| Formula | Symmetry | System | Method | Softest optical mode frequency at q = 0 (negative if unstable) [cm⁻¹] |
|---|---|---|---|---|
| Cu$_4$PtNb | F$\bar{4}$3m, cubic | +1.6% biaxial strain parallel to (110), zero out-of-plane strain | DFT-PBEsol | 90.61 |